DFT results

| Compound | Space group | Case | Functional | Result |
|---|---|---|---|---|
| trigonal YInAlN$_3$ | P3m1 | - | PBEsol | hole mass (harmonic mean over directions) 0.711 m_e; shear modulus (Hill average) 93.95 GPa; Young's modulus (Hill average) 242.2 GPa; elastic constant C11 330.3 GPa; elastic constant C12 142.0 GPa |
| monoclinic TaNb$_3$Se$_8$ | P2/m | [100] axis strained uniaxially by -1.5% | PBEsol | lattice constant a 5.657 Å; lattice constant b 3.411 Å; lattice constant c 13.10 Å; density 7.170 g/cm³; mean distance to the nearest neighbour 2.546 Å; shortest distance from Nb to its first shell of neighbours 2.545 Å |
| SiS$_2$ (silicon(IV) sulfide) | - | atomically thin sheet, with the lattice vectors of GeS$_2$ | HSEsol | electron affinity 3.86 eV |
| monoclinic HfZrO$_4$ (hafnium zirconate) | Pc | +0.5% equibiaxial strain in (010) | SevenNet-l3i5 (machine-learned potential) | energy relative to the unstrained cell 0.458 meV/atom; mean in-plane stress, positive in tension 1.236 GPa |